DFT results

1. Sn3As2Te [P-3m1]: r2SCAN+rVV10 bulk modulus 64 GPa